Q: What does HSE06 (partly with r2SCAN force constants) + T-matrix and Boltzmann transport give for oxygen incorporated on the carbon sublattice in zinc-blende carborundum (N_defect = 1e20 cm^-3, charge state +2, free-carrier scattering omitted) (remark: the same calculation in r2SCAN missed its lab check on dopants that give free carriers; the defect's scattering is probably a little low)?
A: The average rate of phonon scattering by defects at 2 THz is 0.14 ns⁻¹, the average rate of phonon scattering by defects at 3 THz is 0.97 ns⁻¹, the average rate of phonon scattering by defects at 4 THz is 5.1 ns⁻¹, the average rate of phonon scattering by defects at 6 THz is 230 ns⁻¹, the average rate of phonon scattering by defects at 8 THz is 54 ns⁻¹ and the average rate of phonon scattering by defects at 12 THz is 69 ns⁻¹.

Q: What does r2SCAN + T-matrix and Boltzmann transport give for palladium incorporated on the aluminum sublattice in α-aluminum(III) oxide (#167) (N_defect = 1e20 cm^-3, charge state +1, free-carrier scattering omitted) (remark: this method missed its lab check on dopants that give free carriers; the defect's scattering is probably a little low)?
A: The average rate of phonon scattering by defects at 2 THz is 0.89 ns⁻¹, the average rate of phonon scattering by defects at 3 THz is 5.5 ns⁻¹, the average rate of phonon scattering by defects at 4 THz is 24 ns⁻¹, the average rate of phonon scattering by defects at 6 THz is 170 ns⁻¹, the average rate of phonon scattering by defects at 8 THz is 110 ns⁻¹ and the average rate of phonon scattering by defects at 12 THz is 110 ns⁻¹.

Q: What does r2SCAN + T-matrix and Boltzmann transport give for a platinum substitutional in cubic diamond (carbon) (defect charge +1, spin moment 1 μ_B, 1×10²⁰ defects per cm³, phonon-electron scattering not included) (remark: this method missed its lab check on dopants that give free carriers; leaves out scattering by the defect's spin or reorientation; rough, as its electronic state depends on the k-points; the force constants are rough)?
A: The average rate of phonon scattering by defects at 4 THz is 1500 ns⁻¹, the average rate of phonon scattering by defects at 6 THz is 76 ns⁻¹, the average rate of phonon scattering by defects at 8 THz is 58 ns⁻¹, the average rate of phonon scattering by defects at 12 THz is 130 ns⁻¹, the average rate of phonon scattering by defects at 16 THz is 160 ns⁻¹ and the average rate of phonon scattering by defects at 24 THz is 120 ns⁻¹.

Task: estimate the HSE06 (partly with r2SCAN force constants) + T-matrix and Boltzmann transport result for As on Ga's site in alpha-Ga2O3 (R-3c) (neutral, 1e20 defects/cm³) (remark: the same calculation in r2SCAN missed its lab check).
Answer: average rate of phonon scattering by defects at 1.5 THz 3.7 ns⁻¹, average rate of phonon scattering by defects at 2 THz 26 ns⁻¹, average rate of phonon scattering by defects at 3 THz 91 ns⁻¹, average rate of phonon scattering by defects at 4 THz 79 ns⁻¹, average rate of phonon scattering by defects at 6 THz 43 ns⁻¹ and average rate of phonon scattering by defects at 8 THz 67 ns⁻¹

Task: estimate the HSE06 (partly with r2SCAN force constants) + T-matrix and Boltzmann transport result for antimony incorporated on the gallium sublattice in zinc-blende gallium monoarsenide (#216) (defect charge +1, spin moment 1 μ_B, 1×10²⁰ defects per cm³, phonon-electron scattering not included) (remark: the same calculation in r2SCAN missed its lab check on dopants that give free carriers; the defect's scattering is probably a little low; leaves out scattering by the defect's spin or reorientation; from a small supercell, whose images affect the defect strongly).
Answer: average rate of phonon scattering by defects at 0.5 THz 0.26 ns⁻¹, average rate of phonon scattering by defects at 1 THz 9.3 ns⁻¹, average rate of phonon scattering by defects at 1.5 THz 250 ns⁻¹, average rate of phonon scattering by defects at 2 THz 84 ns⁻¹, average rate of phonon scattering by defects at 3 THz 42 ns⁻¹ and average rate of phonon scattering by defects at 4 THz 10 ns⁻¹

Task: estimate the HSE06 (partly with r2SCAN force constants) + T-matrix and Boltzmann transport result for arsenic incorporated on the aluminum sublattice in wurtzite aluminium nitride (neutral, defect concentration 1 × 10²⁰ cm⁻³) (remark: the same calculation in r2SCAN missed its lab check).
Answer: average rate of phonon scattering by defects at 2 THz 4.1 ns⁻¹, average rate of phonon scattering by defects at 3 THz 130 ns⁻¹, average rate of phonon scattering by defects at 4 THz 250 ns⁻¹, average rate of phonon scattering by defects at 6 THz 120 ns⁻¹, average rate of phonon scattering by defects at 8 THz 110 ns⁻¹ and average rate of phonon scattering by defects at 12 THz 120 ns⁻¹

Task: estimate the PBEsol (partly with r2SCAN force constants) + T-matrix and Boltzmann transport result for Zr on In's site in bixbyite In2O3 (Ia-3) (C2-symmetric In site, charge +1, no free-carrier scattering, 1e20 defects/cm³) (remark: the same calculation in r2SCAN missed its lab check on dopants that give free carriers; the defect's scattering is probably a little low).
Answer: average rate of phonon scattering by defects at 0.5 THz 0.0042 ns⁻¹, average rate of phonon scattering by defects at 1 THz 0.074 ns⁻¹, average rate of phonon scattering by defects at 1.5 THz 0.40 ns⁻¹, average rate of phonon scattering by defects at 2 THz 1.5 ns⁻¹, average rate of phonon scattering by defects at 3 THz 11 ns⁻¹ and average rate of phonon scattering by defects at 4 THz 15 ns⁻¹

Q: What does HSE06 (partly with r2SCAN force constants) + T-matrix and Boltzmann transport give for an interstitial vanadium atom in c-elemental silicon (defect conc. 1E20/cm3, q = +2, 3 unpaired e⁻, excl. free-carrier scattering) (remark: the same calculation in r2SCAN missed its lab check on dopants that give free carriers; leaves out scattering by the defect's spin or reorientation)?
A: The average rate of phonon scattering by defects at 1 THz is 0.11 ns⁻¹, the average rate of phonon scattering by defects at 1.5 THz is 0.62 ns⁻¹, the average rate of phonon scattering by defects at 2 THz is 2.3 ns⁻¹, the average rate of phonon scattering by defects at 3 THz is 17 ns⁻¹, the average rate of phonon scattering by defects at 4 THz is 58 ns⁻¹ and the average rate of phonon scattering by defects at 6 THz is 120 ns⁻¹.

Task: estimate the HSE06 (partly with r2SCAN force constants) + T-matrix and Boltzmann transport result for Pb on Ge's site in zinc-blende GeSi (F-43m) (ordered model, neutral, 1e20 defects/cm³) (remark: the same calculation in r2SCAN missed its lab check; the real, disordered material conducts heat much less well).
Answer: average rate of phonon scattering by defects at 0.5 THz 0.038 ns⁻¹, average rate of phonon scattering by defects at 1 THz 0.98 ns⁻¹, average rate of phonon scattering by defects at 1.5 THz 17 ns⁻¹, average rate of phonon scattering by defects at 2 THz 290 ns⁻¹, average rate of phonon scattering by defects at 3 THz 54 ns⁻¹ and average rate of phonon scattering by defects at 4 THz 53 ns⁻¹

Q: What does r2SCAN + T-matrix and Boltzmann transport give for ruthenium incorporated on the boron sublattice in zinc-blende boron monoarsenide (N_defect = 1e20 cm^-3, charge state +1, free-carrier scattering omitted) (remark: this method missed its lab check on dopants that give free carriers)?
A: The average rate of phonon scattering by defects at 1.5 THz is 0.64 ns⁻¹, the average rate of phonon scattering by defects at 2 THz is 3.1 ns⁻¹, the average rate of phonon scattering by defects at 3 THz is 210 ns⁻¹, the average rate of phonon scattering by defects at 4 THz is 64 ns⁻¹, the average rate of phonon scattering by defects at 6 THz is 58 ns⁻¹ and the average rate of phonon scattering by defects at 8 THz is 31 ns⁻¹.

Task: estimate the PBEsol (partly with r2SCAN force constants) + T-matrix and Boltzmann transport result for the In vacancy in zinc-blende indium monophosphide (N_defect = 1e20 cm^-3, charge state -3, free-carrier scattering omitted) (remark: the same calculation in r2SCAN missed its lab check on dopants that give free carriers; the defect's scattering is probably a little low; the change in the bonds probably reaches beyond the atoms calculated; from a small supercell, whose images affect the defect strongly; a lower structure may have been missed; this charge state may not be the stable one).
Answer: average rate of phonon scattering by defects at 0.5 THz 0.53 ns⁻¹, average rate of phonon scattering by defects at 1 THz 12 ns⁻¹, average rate of phonon scattering by defects at 1.5 THz 62 ns⁻¹, average rate of phonon scattering by defects at 2 THz 110 ns⁻¹ and average rate of phonon scattering by defects at 3 THz 460 ns⁻¹

Task: estimate the HSE06 (partly with r2SCAN force constants) + T-matrix and Boltzmann transport result for germanium incorporated on the phosphorus sublattice in zinc-blende boron monophosphide (N_defect = 1e20 cm^-3, charge state -1, free-carrier scattering omitted) (remark: the same calculation in r2SCAN missed its lab check on dopants that give free carriers).
Answer: average rate of phonon scattering by defects at 1.5 THz 0.070 ns⁻¹, average rate of phonon scattering by defects at 2 THz 0.25 ns⁻¹, average rate of phonon scattering by defects at 3 THz 1.8 ns⁻¹, average rate of phonon scattering by defects at 4 THz 11 ns⁻¹, average rate of phonon scattering by defects at 6 THz 230 ns⁻¹ and average rate of phonon scattering by defects at 8 THz 91 ns⁻¹

Task: estimate the r2SCAN + T-matrix and Boltzmann transport result for tantalum incorporated on the boron sublattice in boron nitride (#216) (neutral defect with 2 unpaired electrons, concentration 1 × 10²⁰ cm⁻³) (remark: this method missed its lab check; leaves out scattering by the defect's spin or reorientation).
Answer: average rate of phonon scattering by defects at 3 THz 1800 ns⁻¹, average rate of phonon scattering by defects at 4 THz 38 ns⁻¹, average rate of phonon scattering by defects at 6 THz 27 ns⁻¹, average rate of phonon scattering by defects at 8 THz 42 ns⁻¹, average rate of phonon scattering by defects at 12 THz 100 ns⁻¹ and average rate of phonon scattering by defects at 16 THz 130 ns⁻¹

Q: What does PBEsol (partly with r2SCAN force constants) + T-matrix and Boltzmann transport give for S on O's site in rutile GeO2 (P42/mnm) (neutral, 1e20 defects/cm³) (remark: the same calculation in r2SCAN missed its lab check)?
A: The average rate of phonon scattering by defects at 1.5 THz is 0.46 ns⁻¹, the average rate of phonon scattering by defects at 2 THz is 1.6 ns⁻¹, the average rate of phonon scattering by defects at 3 THz is 14 ns⁻¹, the average rate of phonon scattering by defects at 4 THz is 76 ns⁻¹, the average rate of phonon scattering by defects at 6 THz is 74 ns⁻¹ and the average rate of phonon scattering by defects at 8 THz is 62 ns⁻¹.

Task: estimate the HSE06 (partly with r2SCAN force constants) + T-matrix and Boltzmann transport result for tin incorporated on the indium sublattice in IGZO (#160) (ordered host, 1×10²⁰ defects per cm³ in charge state +1, excluding free-carrier scattering) (remark: the same calculation in r2SCAN missed its lab check on dopants that give free carriers; the defect's scattering is probably a little low; the real, disordered material conducts heat much less well).
Answer: average rate of phonon scattering by defects at 0.5 THz 0.0026 ns⁻¹, average rate of phonon scattering by defects at 1 THz 0.035 ns⁻¹, average rate of phonon scattering by defects at 1.5 THz 0.15 ns⁻¹, average rate of phonon scattering by defects at 2 THz 0.43 ns⁻¹, average rate of phonon scattering by defects at 3 THz 34 ns⁻¹ and average rate of phonon scattering by defects at 4 THz 13 ns⁻¹

Q: What does PBEsol (partly with r2SCAN force constants) + T-matrix and Boltzmann transport give for gadolinium incorporated on the gallium sublattice in wurtzite gallium mononitride (#186) (neutral, defect concentration 1 × 10²⁰ cm⁻³) (remark: the same calculation in r2SCAN missed its lab check; from a small supercell, whose images affect the defect strongly)?
A: The average rate of phonon scattering by defects at 1 THz is 0.36 ns⁻¹, the average rate of phonon scattering by defects at 1.5 THz is 2.9 ns⁻¹, the average rate of phonon scattering by defects at 2 THz is 24 ns⁻¹, the average rate of phonon scattering by defects at 3 THz is 180 ns⁻¹, the average rate of phonon scattering by defects at 4 THz is 55 ns⁻¹ and the average rate of phonon scattering by defects at 6 THz is 37 ns⁻¹.

Task: estimate the PBEsol (partly with r2SCAN force constants) + T-matrix and Boltzmann transport result for zinc incorporated on the tin sublattice in rutile tin(IV) oxide (N_defect = 1e20 cm^-3, charge state -2, free-carrier scattering omitted) (remark: the same calculation in r2SCAN missed its lab check on dopants that give free carriers; the defect's scattering is probably a little low; the change in the bonds probably reaches beyond the atoms calculated).
Answer: average rate of phonon scattering by defects at 1.5 THz 1.0 ns⁻¹, average rate of phonon scattering by defects at 2 THz 3.1 ns⁻¹, average rate of phonon scattering by defects at 3 THz 31 ns⁻¹, average rate of phonon scattering by defects at 4 THz 32 ns⁻¹, average rate of phonon scattering by defects at 6 THz 75 ns⁻¹ and average rate of phonon scattering by defects at 8 THz 68 ns⁻¹

Task: estimate the PBEsol (partly with r2SCAN force constants) + T-matrix and Boltzmann transport result for hydrogen incorporated on the phosphorus sublattice in zinc-blende gallium monophosphide (q = +2, H relaxed off-site, no electron–phonon scattering, defect density 1e20 cm⁻³) (remark: the same calculation in r2SCAN missed its lab check on dopants that give free carriers; the defect's scattering is probably a little low; rough, as an atom is too loosely held to be harmonic).
Answer: average rate of phonon scattering by defects at 0.5 THz 0.39 ns⁻¹, average rate of phonon scattering by defects at 1 THz 11 ns⁻¹, average rate of phonon scattering by defects at 1.5 THz 210 ns⁻¹, average rate of phonon scattering by defects at 2 THz 130 ns⁻¹ and average rate of phonon scattering by defects at 3 THz 82 ns⁻¹

Q: What does r2SCAN + T-matrix and Boltzmann transport give for niobium incorporated on the magnesium sublattice in magnesium monoxide (#225) (N_defect = 1e20 cm^-3, charge state +3, free-carrier scattering omitted) (remark: this method missed its lab check on dopants that give free carriers; the defect's scattering is probably a little low)?
A: The average rate of phonon scattering by defects at 2 THz is 1.1 ns⁻¹, the average rate of phonon scattering by defects at 3 THz is 7.3 ns⁻¹, the average rate of phonon scattering by defects at 4 THz is 56 ns⁻¹, the average rate of phonon scattering by defects at 6 THz is 180 ns⁻¹, the average rate of phonon scattering by defects at 8 THz is 160 ns⁻¹ and the average rate of phonon scattering by defects at 12 THz is 230 ns⁻¹.

Task: estimate the PBEsol (partly with r2SCAN force constants) + T-matrix and Boltzmann transport result for magnesium incorporated on the beryllium sublattice in wurtzite beryllium monoxide (neutral, defect concentration 1 × 10²⁰ cm⁻³) (remark: the same calculation in r2SCAN missed its lab check).
Answer: average rate of phonon scattering by defects at 3 THz 1.1 ns⁻¹, average rate of phonon scattering by defects at 4 THz 5.6 ns⁻¹, average rate of phonon scattering by defects at 6 THz 150 ns⁻¹, average rate of phonon scattering by defects at 8 THz 160 ns⁻¹, average rate of phonon scattering by defects at 12 THz 71 ns⁻¹ and average rate of phonon scattering by defects at 16 THz 52 ns⁻¹

Q: What does PBEsol (partly with r2SCAN force constants) + T-matrix and Boltzmann transport give for an interstitial gold atom in diamond-cubic germanium (#227) (N_defect = 1e20 cm^-3, charge state +1, free-carrier scattering omitted) (remark: the same calculation in r2SCAN missed its lab check on dopants that give free carriers; the host's gap nearly or wholly closes in this functional; rough, as an atom is too loosely held to be harmonic; sensitive to a small gap between the defect's levels)?
A: The average rate of phonon scattering by defects at 0.5 THz is 0.28 ns⁻¹, the average rate of phonon scattering by defects at 1 THz is 13 ns⁻¹, the average rate of phonon scattering by defects at 1.5 THz is 150 ns⁻¹, the average rate of phonon scattering by defects at 2 THz is 88 ns⁻¹, the average rate of phonon scattering by defects at 3 THz is 66 ns⁻¹ and the average rate of phonon scattering by defects at 4 THz is 160 ns⁻¹.

Q: What does r2SCAN + T-matrix and Boltzmann transport give for tin incorporated on the zinc sublattice in wurtzite zinc monoxide (#186) (N_defect = 1e20 cm^-3, charge state +2, free-carrier scattering omitted) (remark: this method missed its lab check on dopants that give free carriers; the defect's scattering is probably a little low; the change in the bonds probably reaches beyond the atoms calculated; the longest shear waves are probably too slow)?
A: The average rate of phonon scattering by defects at 0.5 THz is 0.065 ns⁻¹ and the average rate of phonon scattering by defects at 1 THz is 0.93 ns⁻¹.